Simulation summary

Formula & Symmetry & Theory & Result \\
\hline
YbAtF & P4/nmm & r2SCAN+rVV10 & in-plane (ab) electron effective mass 0.20 m₀; m$_e$* along c 0.26 m₀ \\
Li$_3$(NH)(NH$_2$) & Pm & DFT (r2SCAN) & [10−1]-direction electron mass 0.48 m₀; m$_e$* at 20° from [101] 0.53 m₀; effective mass of electrons along the crystallographic b axis 0.54 m₀ \\
AcBeGaO$_4$ & I-4 & DFT (r2SCAN) & in-plane (ab) electron effective mass 0.42 m₀; m$_e$* along c 0.39 m₀ \\
Na$_2$GdTbO$_4$ & I-4m2 & DFT (r2SCAN) & in-plane (ab) electron effective mass 0.49 m₀; m$_e$* along c 0.36 m₀ \\